Simulation summary

formula  symmetry  system  method  remark  result
ScO2  P-1  +1% uniaxial strain along [001]  r²SCAN  -  a-axis lattice constant 3.472 Å; unit cell dimension b 5.232 Å; length of lattice vector c 6.136 Å; D_calc 3.879 g/cm^3; mean nearest-neighbour distance 1.907 Å; minimum distance from Sc to its nearest neighbors 2.037 Å
orthorhombic W₂NbHfC₄  Pmm2  -  r²SCAN  -  formation energy from the elements -0.37 eV atom⁻¹
rhombohedral SnAg₅  R32  +2.4% (101̄0) biaxial strain  PET-OMAD-S (machine-learned potential)  without LO-TO splitting  maximum zone-center phonon frequency (no LO-TO splitting) 147 cm^-1
orthorhombic ZnHg₃SeTe₃  Pmm2  under biaxial strain of +2.4% in the (001) plane, other dimensions fixed  rev-vdW-DF2  -  strain-induced change in total energy 9.709 meV per atom; half-trace of the in-plane stress tensor (compression negative) 1.793 GPa
triclinic Bi₃SnIn₅Te  P1  -  r2SCAN+D3(BJ)-ATM  -  formation energy from the elements -0.12 eV atom⁻¹
orthorhombic Zn₃HgCsAs₃  Pmm2  -  GGA-PBEsol  without LO-TO splitting  maximum zone-center phonon frequency (no LO-TO splitting) 205 cm^-1
Co2AlGe  P4/mmm  -  LDA (VWN)  -  electronic DOS in a window of about ±0.2 eV centered on the Fermi energy 0.629 states/eV per atom; average Fermi velocity 3.182 10⁵ m/s; near-E_F spin polarization -3.11 %; max. atomic spin moment m_s 0.473 μ_B
monoclinic HgBa₂O₂Br₂  C2/m  uniaxial strain ε = +2.4% along [001]  GGA-PBEsol  without LO-TO splitting  maximum zone-center phonon frequency (no LO-TO splitting) 585 cm^-1